DFT results

HfTe (P-6m2), (11-20) surface plane, 7.4 Å thick film | hybrid DFT (HSE06) | VBM depth below vacuum 3.63 eV
PdRbCsSe2 (Imm2), (010) surface plane, 11.4 Å thick film | HSE12 | theoretical bandgap energy 1.32 eV
WMoS2Se2 (P-6m2), Cr substituting for W (next to 6 S), 1 in 6 | r2SCAN+rVV10 | lattice parameter along the a axis 3.229 angstrom | lattice constant c 25.47 angstrom | average distance from the impurity site to the 6 nearest atoms 2.347 angstrom | volume change per atom -0.827 %
MnB2 (P6/mmm) | hybrid DFT (HSE06) | density of states N(E) averaged over approximately EF ± 0.4 eV 0.064 states/eV per atom | maximum spin magnetic moment on a single atom 3.257 μB; vs measured: ordered moment = 2.6 μB (for Mn, 77 K)
Pd7B3 (P63mc), neutral Pd vacancy (site 3 of 3), 40-atom cell, Pd-rich | DFT (PBEsol) | E_form 1.57 eV
Al2Ga3In2Sb7 (Imm2), neutral point defect Al(i), 28-atom cell, μi = μi(pure element) | rev-vdW-DF2 (remark: doubtful: it includes the strain energy of another functional's geometry) | E_form 1.80 eV
InK3Br4 (I4/mmm) | r2SCAN-L | direction-averaged hole mass mh (harmonic mean) 0.452 m_e
stibnite Sb2S3 (Pnma) | r2SCAN50 | theoretical widest band gap in the vicinity of the Fermi level 3.757 eV | theoretical energy gap between occupied and unoccupied states 3.757 eV; vs measured: band gap = 1.7 eV (antimonite)
Pb2ScBa3O9 (P-3m1), neutral point defect V(Ba) (site 2 of 2), cell size N_atoms = 30 | DFT (LDA) | density of states N(E) averaged over approximately EF ± 0.4 eV 0.861 states/eV per atom
Li3FrS2 (P-3m1) | DFT (PBEsol) | median of the optical transition energies 5.662 eV
YLa4Ca (P4/mmm) | DFT (r2SCAN) | ΔEf 0.03 eV per atom
Co2TaTi (P4/mmm), (110) surface plane, 8.0 Å thick film | HSEsol | theoretical bandgap energy 0.00 eV
InAg6Sb (P4/mmm), neutral point defect V(Sb), cell size N_atoms = 32 | DFT (PBEsol) | density of states N(E) averaged over approximately EF ± 0.4 eV 0.275 states/eV per atom
W3Mo (C2/m) | vdW-DF3-opt2 | density of states N(E) averaged over approximately EF ± 0.4 eV 0.538 states/eV per atom
Pd2GdO4 (I41/a), neutral point defect V(Gd), 28-atom cell, μi = μi(pure element) | DFT (PBEsol) | E_form 11.61 eV
Ge3N4 (I41/amd), point defect B(Ge) (4-fold site), substitution level 1/12 | DFT (PBEsol) | substitution energy E_sub 1.97 eV
Zr5HfSi3 (Amm2) | DFT (PBEsol) | cell volume per atom 19.1 Å³ per atom
1T-SnSe2 (P-3m1), point defect Pd(Sn), substitution level 1/9 | PET-OMat-S (machine-learned potential) (remark: doubtful: it includes the strain energy of another functional's geometry) | substitution energy E_sub 0.14 eV
In2Ag7Au3 (P3m1), point defect Pb(Ag) (site 1 of 7), substitution level 1/28 | N12 (remark: doubtful: the cells may differ in a second way, such as a distortion that only some of them made, so their differences needn't come from the stated change) | density of states N(E) averaged over approximately EF ± 0.4 eV 0.328 states/eV per atom
GaRh2La2 (Cmce), (110) surface plane, 7.6 Å thick film | hybrid DFT (HSE06) | work function Φ 3.04 eV
HfPd4In3 (I4/mmm) | DFT (r2SCAN) (remark: doubtful: the k-mesh, or the interpolation on it, may be too coarse) | density of states N(E) averaged over approximately EF ± 0.4 eV 0.306 states/eV per atom
Al3Ni5 (Cmmm) | DFT (r2SCAN) | ΔEf -0.56 eV per atom
InCuPd2 (P4/mmm) | DFT (r2SCAN) | density of states N(E) averaged over approximately EF ± 0.4 eV 0.237 states/eV per atom
Mo2W4Nb5Ta (I4mm) | MACE-MPA-0 (machine-learned potential) | polycrystalline transverse sound velocity 2.524 km/s | Debye temperature from elastic constants 329.1 K